DFT results

crystal; symmetry; theory; result
cubic intermetallic MgTiIrPt; F-43m; DFT (r2SCAN); "states at Fermi level with spin-orbit coupling 0.63 per eV per atom; cohesive energy with spin-orbit coupling 5.30 eV/atom"
tetragonal intermetallic MgPd2Zn2; P4/mbm; DFT (r2SCAN); "electrons per atom (filled shells, Pd 4d) 9.6; band centre from the Fermi level (filled shells, Pd 4d) -3.32 eV; electrons per atom (filled shells, Zn 3d) 10; band centre from the Fermi level (filled shells, Zn 3d) -7.47 eV"
orthorhombic thulium iridium germanide (TmIrGe); Pnma; DFT (r2SCAN); "shear modulus 74.8 GPa; Young's modulus 193 GPa; Poisson ratio 0.29; density 13.3 g/cm³; hydrostatic bulk modulus 153 GPa; universal anisotropy index 0.29"
monoclinic CoNb2(P2O7)3; P21/c; r2SCAN+U; "shear modulus 44.8 GPa; Young's modulus 96.5 GPa; Poisson ratio 0.08; density 3.19 g/cm³; hydrostatic bulk modulus 33.7 GPa; universal anisotropy index 0.85"
orthorhombic CoWO3F2; Cmcm; r2SCAN+U; "field gradient Vzz (Co) 9.96 ×10²¹ V/m²; field gradient's asymmetry (Co) 0.14; quadrupole coupling size (Co) 101 MHz; highest NQR line (Co) 21.6 MHz; field gradient Vzz (W) -18.6 ×10²¹ V/m²; field gradient's asymmetry (W) 0.83"
Ag4AuIn; C2/m; DFT (r2SCAN); "interband ε2 (3 eV) 5.3; interband ε2 (5 eV) 3.5"
tetragonal intermetallic Na3Ba4Mg; P4/mmm; DFT (r2SCAN); "electrons per atom (filled shells, Ba 5p) 6.0; band centre from the Fermi level (filled shells, Ba 5p) -14.85 eV"
Na2ZnS2; Ibam; DFT (r2SCAN); "gap slope with pressure 98.8 meV/GPa; theoretical gap slope with log volume -3.48 eV; theoretical least direct gap slope with log volume -3.48 eV; hydrostatic bulk modulus 35.3 GPa"
orthorhombic intermetallic Mg8PtSn2; Immm; DFT (r2SCAN); "reflectance (450 nm) 71 %; reflectance (550 nm) 70 %; reflectance (633 nm) 66 %; reflectance (650 nm) 66 %"
Sc2Zn2Ga; C2/m; DFT (r2SCAN); "mean Bader basin volume (Sc) 12.7 Å³; mean Bader basin volume (Zn) 22.0 Å³; mean Bader basin volume (Ga) 22.1 Å³"
tetragonal lithium thallium gallium oxide (Li2TlGaO4); I-42m; DFT (r2SCAN); "field gradient Vzz (Ga) 0.37 ×10²¹ V/m²; field gradient's asymmetry (Ga) 0.00; quadrupole coupling size (Ga) 1.53 MHz; highest NQR line (Ga) 0.763 MHz; field gradient Vzz (O) 8.22 ×10²¹ V/m²; field gradient's asymmetry (O) 0.92"
tetragonal Cs2GeBr2Cl4; I4/mmm; r2SCAN+rVV10; bulk modulus 16 GPa
orthorhombic intermetallic SrZnGa; Imm2; DFT (r2SCAN); "interband ε2 (3 eV) 12; interband ε2 (5 eV) 3.9"
orthorhombic barium zinc fluoride (BaZn2F7); Cmmm; DFT (r2SCAN); "mean Bader charge (Ba) 1.76 e; mean Bader charge (Zn) 1.64 e; mean Bader charge (F) -0.72 e"
trigonal BiRhGeO6; P-31c; DFT (r2SCAN); "bulk over shear modulus 1.87; longitudinal sound speed 5.56 km/s; transverse sound speed 3.10 km/s; mean sound speed 3.45 km/s; Debye temperature 448 K; minimum lattice thermal conductivity 1.2 W/(m K)"
rhombohedral barium platinum zinc phosphide (Ba2Pt6ZnP); R-3m; DFT (r2SCAN); "colour CIELAB (L*) 76; colour CIELAB (a*) 0.00; colour CIELAB (b*) -3; colour CIELAB (C*) 3"